{"formula": "Ca2AuAl7", "sg": "No. 115", "xc": "r2SCAN", "interband ε2 (0.5 eV)": 28, "interband ε2 (0.75 eV)": 40, "interband ε2 (1 eV)": 36, "interband ε2 (1.25 eV)": 27, "interband ε2 (1.5 eV)": 28, "interband ε2 (2 eV)": 32}
{"formula": "MgRh", "sg": "No. 12", "xc": "r2SCAN", "interband ε2 (3 eV)": 11, "interband ε2 (5 eV)": 6.7}
{"formula": "Au4In2Bi3", "sg": "No. 12", "xc": "r2SCAN+rVV10", "interband ε2 (3 eV)": 11, "interband ε2 (5 eV)": 4.7}
{"formula": "Th2BeC2", "sg": "No. 139", "xc": "r2SCAN", "interband ε2 (3 eV)": 7.7, "interband ε2 (5 eV)": 7.7}
{"formula": "Sr2CaPd6PtB2", "sg": "R-3m", "xc": "r2SCAN", "interband ε2 (0.5 eV)": 57, "interband ε2 (0.75 eV)": 53, "interband ε2 (1 eV)": 35, "interband ε2 (1.25 eV)": 35, "interband ε2 (1.5 eV)": 20, "interband ε2 (2 eV)": 16}
{"formula": "Y6Bi2SbTe3", "sg": "No. 12", "xc": "r2SCAN+rVV10", "interband ε2 (0.5 eV)": 5.6, "interband ε2 (0.75 eV)": 1.7, "interband ε2 (1 eV)": 0.85, "interband ε2 (1.25 eV)": 1.0, "interband ε2 (1.5 eV)": 2.7, "interband ε2 (2 eV)": 5.4}
{"formula": "Sc3Cu3Ge2Si", "sg": "No. 189", "xc": "r2SCAN", "interband ε2 (3 eV)": 16, "interband ε2 (5 eV)": 11}
{"formula": "Sc2Ni9Al", "sg": "No. 123", "xc": "r2SCAN", "interband ε2 (3 eV)": 15, "interband ε2 (5 eV)": 8.8}